With DFT (PBEsol), we obtain for orthorhombic N2 O1 Ta1 Y1 [#69] a formation enthalpy of -2.02 eV per atom.
Calculations on tetragonal Ru1 Ti7 [#139] with DFT (PBEsol) yield a formation enthalpy of -0.13 eV per atom.
Calculations on tetragonal O4 Os1 Rb3 [#139] with SCAN+rVV10 (remark: doubtful: it includes the strain energy of another functional's geometry) yield a formation enthalpy of -1.51 eV per atom.
With r²SCAN+D3(BJ), we obtain for orthorhombic C4H12CdI2N4O4 [#43] (remark: doubtful: it includes the strain energy of another functional's geometry) a formation enthalpy of -0.61 eV per atom.
Calculations on MgCuSSe [R3m] with vdW-DF-C09 (remark: doubtful: it includes the strain energy of another functional's geometry) yield a formation enthalpy of -0.66 eV per atom.
Calculations on trigonal ordered MoS0.75Se0.25Te [#156] with DFT-LDA (remark: doubtful: it includes the strain energy of another functional's geometry) yield a formation enthalpy of -0.58 eV per atom.
With MACE-MPA-0 (machine-learned potential), we obtain for trigonal Ba3 Co1 Cu2 La6 [#163] a formation enthalpy of 0.01 eV per atom.
With DFT (PBEsol), we obtain for Cd3HgSTe3 [R3m] a formation enthalpy of -0.25 eV per atom.
Calculations on Pd8In2SnPbSb4 [Cmmm] with DFT (r2SCAN) yield a formation enthalpy of -0.25 eV per atom.
With DFT (PBEsol), we obtain for monoclinic Cd1 Ga4 O7 [#15] a formation enthalpy of -1.81 eV per atom.
Calculations on monoclinic Al1 Ga1 In1 S3 [#8] with rev-vdW-DF2 yield a formation enthalpy of -0.76 eV per atom.
Calculations on ScBi3Sb2Te9 [P3m1] with TM (remark: doubtful: it includes the strain energy of another functional's geometry) yield a formation enthalpy of -0.37 eV per atom.
Calculations on rocksalt CdSe with r²SCAN+D3(BJ) yield a formation enthalpy of -0.66 eV per atom. Experimentally, CdSe (hexagonal, P63mc) has a formation enthalpy of -136 kJ/mol.
With MACE-MPA-0 (machine-learned potential), we obtain for tetragonal Cl2 Cu1 Mg2 O2 [#139] a formation enthalpy of -1.54 eV per atom.
Calculations on Li4TiS4 [I-42m] with DFT (PBEsol) yield a formation enthalpy of -1.33 eV per atom.
Calculations on trigonal Hf1 Pt1 Te6 Zr1 [#156] with r²SCAN-L (remark: doubtful: it includes the strain energy of another functional's geometry) yield a formation enthalpy of -0.78 eV per atom.